At the r²SCAN+rVV10 level, the reaction SiH4(g) → SiH3* + H* (dissociative adsorption) at the two atoms of one dimer (bare Si and bare Si) on otherwise chlorine-terminated Si(001) 2x1 surface (2.36 nm² slab cell) shows a transition-state interatomic distance of the Si–Si bond made in the reaction of 2.84 Å, a TS distance between the H and Si atoms that become bonded of 1.58 Å, a R(Si-H) in the transition-state geometry, bond broken of 1.76 Å and a minimum possible magnitude of the imaginary frequency at the saddle point of 196 cm⁻¹.
At the r²SCAN+rVV10 level, the reaction SiHCl3(g) → SiHCl2* + Cl* (dissociative adsorption) at the two atoms of one dimer (bare Si and bare Si) on hydrogen-covered Si(001)-(2×1) surface, apart from the reaction site, with one carbon atom in the nearest equivalent top-layer site that has no bond to the reaction site (2.36 nm² slab cell) shows a transition-state interatomic distance of the Si–Si bond made in the reaction of 3.13 Å, a TS distance between the Cl and Si atoms that become bonded of 2.46 Å, a R(Si-Cl) in the transition-state geometry, bond broken of 2.15 Å and a minimum possible magnitude of the imaginary frequency at the saddle point of 108 cm⁻¹.